Simulation summary

According to r²SCAN, TiAgAl (space group P3m1) has a bulk modulus of 109 GPa.

According to EAM (force field), cubic MoAl₇ (space group Pm-3) has a bulk modulus of 83 GPa.

According to AM05, cubic Mn (manganese metal) (space group Fm-3m) has a bulk modulus of 314 GPa. In experiments on Mn (I-43m), the bulk modulus is 124 GPa (compressibility).

According to SevenNet-0 (machine-learned potential), trigonal Cd₅MgS₃Se₃ (space group P3m1) has a bulk modulus of 48 GPa.

At the SevenNet-l3i5 (machine-learned potential) level, trigonal Mo₂WZrN₄ (space group P-3m1) shows a bulk modulus of 394 GPa.

At the PET-OMAD-S (machine-learned potential) level, orthorhombic CdMgGe₂O₆ (space group Pmn2₁) shows a bulk modulus of 199 GPa.

At the MACE-MPA-0 (machine-learned potential) level, cubic Ti₄FeMgO₈ (space group F-43m) shows a bulk modulus of 184 GPa.

According to PET-OMat-S (machine-learned potential), tetragonal LiPSe₂ (space group P4/mmm) has a bulk modulus of 66 GPa.